Calculated properties

crystal	space group	case	functional	remark	result
HfN4Sc5(20-1) slab	C2/m	outermost layer half a plane of Sc, subsurface 2 N	r2SCAN	-	direction-averaged surface stress (tensile positive) 0.1 N/m
Ti5TaC4	C2/m	(20-1) surface, ending in half a plane of Ti over Ti and 2 C	r2SCAN	-	direction-averaged surface stress (tensile positive) 0.9 N/m
α-quartz silica	-	vacancy on the Si sublattice	HSE06	-	total magnetisation (charge state 0) 0 μ_B
FeSe	P2/c	-	r2SCAN+rVV10	-	layer thickness z_max − z_min from atomic coordinates 3.48 Å; strain ε of the layer when freed from the bulk 0.0 %; bulk interlayer spacing 6.58 Å; shortest interlayer contact distance d_min 3.75 Å
β-Ga2O3	C2/m	S on O's site next to interstitial H	HSE06	S_O–H_i(+5) may not be converged; the host may rearrange around S_O–H_i(+5)	transition level ε(5+/3+) measured from the VBM 0.94 eV; transition level ε(5+/3+) measured down from the CBM 3.24 eV
ErAl2	Fd-3m	(111) surface, ending in 3 Al over Er	r2SCAN	-	E_vac − EF 4.42 eV
magnesium gallate	P4_122	substitutional F on the O site, site 8d at 0.01 0.26 0.75, in the growth that favours it most	r2SCAN with HSE06 band edges	further charges may be stable	formation energy E_f of the defect with charge +1 for a Fermi level at the top of the valence band -2.69 eV
tungsten trioxide(010) slab	P2_12_12_1	outermost layer half a plane of WO, subsurface O	r2SCAN	-	E_surf 0.64 J/m2